Calculated properties

* amorphous InGaZnO4 (cooled at 3 K/ps), In atom (bonded to 5 O and 1 H; to 6 O without the defect; 1.97 Å from the defect) at an O vacancy holding one H (charge +1; as H on metal; the missing O was bonded to 2 In and 1 Zn; nearest metals Zn at 2.1 Å, In at 2.1 Å, In at 2.1 Å, Ga at 3.0 Å and Zn at 3.5 Å): LAK on r2SCAN geometries (remark: such values missed their lab check, which had only other elements; a learned potential made the glass; the sign means little, as η is near 1) quadrupole coupling constant C_Q of ¹¹⁵In -196 MHz